Within transition-state theory on rev-vdW-DF2//r²SCAN+rVV10, the reaction O-H* + (O)2WCl3* → (O)3WCl2* + HCl (later ligand exchange; following O-H* + WCl5 → O-WCl4* + HCl and then O-H* + O-WCl4* → (O)2WCl3* + HCl; the grafted W is bonded to two O of the surface) on amorphous SiO2 with 4.1 OH per nm² (1.45 nm² cell) (remark: r2SCAN+rVV10 missed its lab check on barriers; may be largely strain; one patch of a glass that a learned potential made) is found to have a log10 of the rate constant of crossing the barrier in s⁻¹ (100 °C) of -1.7, a log10 of the rate constant of crossing the barrier in s⁻¹ (200 °C) of 1.2, a log10 of the rate constant of crossing the barrier in s⁻¹ (300 °C) of 3.2 and a log10 of the rate constant of crossing the barrier in s⁻¹ (400 °C) of 4.5.

A Bi-for-Ga substitution (Bi_Ga) in CuAu-ordered GaAlAs2 (No. 115) (an ordered alloy, with the pure elements as reservoirs) was studied in rev-vdW-DF2 with HSE06 band edges (remark: not checked against measurements), where its formation energy with Fermi level in mid gap equals 2.24 eV and its most stable charge with Fermi level in mid gap equals 0.00 e.

Within PBE0-D3(BJ) on r²SCAN+rVV10 geometries, the reaction B-O + HF → B-F + H-O of one molecule with one B-O bond in borosilicate glass (Si30B8O72 model, Si:B = 15:4) (at one 1.37 Å bond picked for a low transition state, with the attacked B bonded to 3 O, and the leaving O to 1 B and 1 Si at an angle of 124° to the bond) (remark: barely checked against measurements; the glass is a bond-switching model; probably about 0.2 eV too low, to judge by coupled cluster on molecules) is found to have a transition-state energy (relative to the free gas and the empty glass) of 0.44 eV and an activation barrier (from the molecule's lowest state beside the bond) of 0.89 eV.

Within r²SCAN+rVV10, initially bare a-InGaZnO4 after replacement of 1.7 O/nm² with Cl (2 Cl per O replaced) (1.16 nm² cell) (remark: one patch of a glass that a learned potential made) is found to have a mean Bader charge before the modification (surface Ga bonded to 1 Cl of the added atoms) of 1.90 e, a mean Bader charge after the modification (surface Ga bonded to 1 Cl of the added atoms) of 1.86 e, a mean length of the intact back bonds to O before the modification (surface Ga bonded to 1 Cl of the added atoms) of 1.882 Å and a mean length of the intact back bonds to O after the modification (surface Ga bonded to 1 Cl of the added atoms) of 1.854 Å.

Within r2SCAN, AlN (wurtzite), Ca content 12.5% and Ge content 12.5% of cation sites (stress-free, one quasi-random Al36Ca6Ge6N48 cell) is found to have a static permittivity perpendicular to c (at fixed strain) of 8.88 and a static permittivity along c (at fixed strain) of 9.91.

Within a collision-limit estimate on PBE0-D3(BJ), the gas-phase reaction TaEtF4 → TaEtF3 + F (remark: not checked against measurements) is found to have a log10 of an upper bound on the high-pressure rate constant in s⁻¹ (200 °C) of -46.1, a log10 of an upper bound on the high-pressure rate constant in s⁻¹ (300 °C) of -35.0 and a log10 of an upper bound on the high-pressure rate constant in s⁻¹ (400 °C) of -27.2.

The reaction GaI* + 2 F* → Ga vacancy + GaF2I(g) at a top Ga atom (originally bonded to 5 F) on fivefold site on the (01-12) surface of GaF3 (2.01 nm² cell) was studied in ωB97M-V//r²SCAN+rVV10 (remark: not checked against measurements; a state may be metastable), where its desorption energy of the etch product equals 4.27 eV.

Si/1T-HfS2 monolayer (single adatom) was studied in transition-state theory on r²SCAN+rVV10 (remark: this method missed its lab check on barriers; may depend on the cell and k-mesh), where its rate per path of hopping in the easiest direction (25 °C) equals 14000 s⁻¹, its rate per path of hopping in the easiest direction (100 °C) equals 750000 s⁻¹, its rate per path of hopping in the easiest direction (250 °C) equals 7.2e+07 s⁻¹ and its rate per path of hopping in the easiest direction (400 °C) equals 9.1e+08 s⁻¹.

The etch step PF3(g) → F (on 2 Mg) + PF2 (on 2 Mg and 1 O) (PF3 breaking its P-F bond) on MgO(100) (clean surface) (1.41 nm² cell) was studied in r²SCAN+rVV10 (remark: the product is barely a minimum; charges from the smooth valence density), where its total Bader charge of the atoms that came from the gas (with the products adsorbed) equals -0.23 e.

MoO2Cl2 adsorbed on a full inhibitor layer of bis(dimethylamino)dimethylsilane (bound by SiMe2(NMe2)2 + H* → SiC4H12N* + C2H7N; 2.0 per nm²), less one molecule per cell, on β-Si3N4(0001) surface with OH and NH densities of 6.0 and 6.0 nm⁻², respectively (1.50 nm² cell) was studied in transition-state theory on HSE06-D3(BJ)//r²SCAN+rVV10 (remark: not checked against measurements; the slab has a lower form; with estimated vibrations), where its Arrhenius activation energy of molecular desorption (400 °C) equals 1.03 eV, its log10 of the rate constant of molecular desorption in s⁻¹ (250 °C) equals 7.1, its log10 of the rate constant of molecular desorption in s⁻¹ (400 °C) equals 9.4 and its log10 of the rate constant of molecular desorption in s⁻¹ (550 °C) equals 10.8.

NiCp(NO) adsorbed on Al/Ni-terminated NiAl(110) was studied in detailed balance with unit sticking on r²SCAN+rVV10//rev-vdW-DF2 (remark: the same calculation in rev-vdW-DF2 missed its lab check on binding energies), where its log10 of the desorption rate constant in s⁻¹ (200 °C) equals -8.6, its log10 of the desorption rate constant in s⁻¹ (300 °C) equals -4.1 and its log10 of the desorption rate constant in s⁻¹ (400 °C) equals -0.9.

the aqueous conversion of [Cu(NO2)(H2O)5]⁺ (octahedral, doublet, ligand bound by 1 N) to [Cu(NO2)(H2O)4]⁺ (square pyramidal, doublet, ligand bound by 1 N) (balanced by liquid water; ligand, in any protonation state: nitrite) was studied in r²SCAN-D4/SMD//B3LYP-D4 with no outer waters (remark: not checked against measurements), where its standard Gibbs energy change at 25 °C equals -1.3 kJ/mol.

Within RPBE//rev-vdW-DF2, AlH(CH3)2* + RuCl2(CO)3* -> AlH(CH3)2Cl* + RuCl(CO)3* on Al-terminated RuAl (100) (remark: this method puts whole depositions too far uphill) is found to have a reaction energy (each species adsorbed separately) of -0.35 eV.

A Si dangling bond (backed by three Si, a centre of the Pb family) near the interface of Si4O5N2 on a Si(001) substrate (0.9 Å into the Si from interface 1, total charge 0, reaction: Si• + HF → Si-F + H) was studied in r²SCAN + transition-state theory with a kT/h prefactor (remark: one path at one site in one model; a route with other bond changes is lower; the released atom ends up bonded, not free; not checked against measurements), where its log10 of the zero-point-corrected forward rate per second (at 125 °C) equals 6.5, its log10 of the zero-point-corrected forward rate per second (at 400 °C) equals 9.4, its log10 of the zero-point-corrected reverse rate per second (at 125 °C) equals -2.6 and its log10 of the zero-point-corrected reverse rate per second (at 400 °C) equals 4.0.

Within rev-vdW-DF2//r²SCAN+rVV10, the reaction MoCp2H2 → MoH(C5H5)2* + H* (MoCp2H2 = bis(cyclopentadienyl)dihydridomolybdenum) on amorphous Al2O3 surface bearing 7.2 OH groups per nm² (1.11 nm² cell) (remark: not checked against measurements; one patch of a glass that a learned potential made; the slab has a lower form) is found to have a reaction energy (from the separated reactants to the adsorbed products) of 0.84 eV.

Within rev-vdW-DF2//r²SCAN+rVV10, MoOCl4 adsorbed on amorphous WO3 slab with a surface OH density of 4.1 per nm², modeling the native oxide on tungsten (1.46 nm² cell) (remark: not checked against measurements; one patch of a glass that a learned potential made) is found to have a molecular adsorption energy (negative if bound) of -0.79 eV.